Calculated properties

According to PBEsol, Al1 Ir1 Mg1 Zr1 [#216] (remark: without LO-TO splitting) has an ω_max(Γ) of 337 cm^-1.